Simulation summary

compound, symmetry, system, method, remark, result
K7P3, P21/m, -, HSE06 with spin-orbit coupling, -, calculated VBM–CBM gap 0.00 eV
Ni2MnGeO6, P63/mcm, -, r2SCAN+U, -, ρ 5.36 g/cm3; energy relative to competing phases 317 meV atom⁻¹
N2 Ti2 Y1, No. 71, -, DFT-r2SCAN, -, net spin moment 0.00 μB per atom
Co1 Ga1 Nb1 S4, No. 6, -, r2SCAN+rVV10, -, energy relative to competing phases 50 meV atom⁻¹
Hg2 Sc1 Sn1(110), No. 139, -, r2SCAN+rVV10, perhaps lowered by a distortion, γ_surf 0.75 J/m2
Ga1 Mn1 Pd2, No. 139, "double counting: fixed, kelvin: 600", r2SCAN+DMFT at 600 K with a fixed double counting, -, "minimum of the magnetic-ion character at the VBM and at the CBM (DMFT, 0 if gapless or if the gap is set by a wide band) 0.00 %"
Li4 O4 Ta1, No. 87, -, DFT-r2SCAN, -, shear modulus μ 43.3 GPa; Young's modulus of elasticity 111 GPa
Nb2 O6 Ru1, No. 60, -, DFT-r2SCAN, -, ρ 6.25 g/cm3; energy relative to competing phases 82 meV atom⁻¹; cohesive energy 6.39 eV atom⁻¹
Al1 Na1 Po2, No. 122, -, DFT-HSE06, -, calculated direct band gap 1.69 eV; calculated Eg (with SOC) 0.99 eV
Nd1 Ru1 Si2(100), No. 11, -, DFT-r2SCAN, -, E_vac − EF 2.95 eV
Ba2 Ir1 Mg1 O6, No. 225, -, DFT-r2SCAN, -, compression modulus 134 GPa
Cr1 I1 Po1, No. 12, -, r2SCAN+rVV10, -, net spin moment 0.00 μB per atom
Ru7 Sb3 Ti5, No. 160, -, DFT-r2SCAN, the magnetic order is undecided, maximum on-site magnetic moment 0.08 μB; μ_0M_s 0.02 T; abs((N_↑ − N_↓)/(N_↑ + N_↓)) at EF 46 %
N5 Nb2 Sr1 Ti1, No. 11, -, DFT-r2SCAN, -, ρ 5.28 g/cm3; energy relative to competing phases 21 meV atom⁻¹; cohesive energy 6.15 eV atom⁻¹; electronic DOS g(EF) 0.15 per eV per atom
ordered MgSn0.5Ge0.5P2, No. 7, -, DFT-r2SCAN, -, formation enthalpy -0.40 eV atom⁻¹
Be3 N2, No. 36, -, r2SCANh, -, net spin moment 0.00 μB per atom
Lu2 O4 Zn1, No. 164, -, DFT-r2SCAN, -, mean atomic volume 13.5 Å^3/atom
Mg1 N3 Sc1 Zr1, No. 12, -, DFT-r2SCAN, -, formation enthalpy -1.79 eV atom⁻¹
SrInAlO4, I4mm, -, DFT-r2SCAN, -, calculated direct band gap 2.00 eV
Ga1 Mn4 Zn5, No. 83, -, DFT-r2SCAN, -, formation enthalpy -0.09 eV atom⁻¹
Co1 Li2 O12 P4, No. 60, -, DFT-HSE06, -, calculated VBM–CBM gap 5.04 eV
Co1 Pd2 Si1 Sr2, No. 12, -, DFT-r2SCAN, -, compression modulus 73 GPa
Zn4B6O13, I-43m, -, DFT-r2SCAN, -, shear modulus μ 95 GPa; Young's modulus of elasticity 246 GPa
PdSiS3, Pmma, -, rev-vdW-DF2, -, net spin moment 0.00 μB per atom